r2SCAN+rVV10//rev-vdW-DF2 predicts that an adlayer of acac on Al-terminated NiAl(100) (1.0 nm² cell, acac: acetylacetonate) (remark: not checked against measurements) has an E_f/adsorbate (mean) at 1.0 per nm², gas references CH4, H2O and H2 of 2.24 eV, an E_f/adsorbate (mean) at 2.0 per nm², gas references CH4, H2O and H2 of 2.32 eV, an E_f/adsorbate (mean) at 3.0 per nm², gas references CH4, H2O and H2 of 2.43 eV and an E_f/adsorbate (mean) at 4.0 per nm², gas references CH4, H2O and H2 of 3.33 eV. optB88-vdW//rev-vdW-DF2 predicts that Cp-covered Rh(100) (1.16 nm² surface supercell) (remark: not checked against measurements) has an average formation energy per adsorbate at a coverage of 0.9 nm⁻², relative to gas-phase CH4 and H2 of 3.24 eV, an average formation energy per adsorbate at a coverage of 1.7 nm⁻², relative to gas-phase CH4 and H2 of 3.28 eV, an average formation energy per adsorbate at a coverage of 2.6 nm⁻², relative to gas-phase CH4 and H2 of 3.42 eV and an average formation energy per adsorbate at a coverage of 3.4 nm⁻², relative to gas-phase CH4 and H2 of 3.48 eV. RPBE//rev-vdW-DF2 gives an Al/Cu-terminated η2-CuAl(001) slab (axes b < c < a) with adsorbed CH3CH(CH2)CH3 (1.23 nm² surface supercell) (remark: not checked against measurements) an average formation energy per adsorbate at a coverage of 5.7 nm⁻², relative to gas-phase CH4 and H2 of 4.10 eV.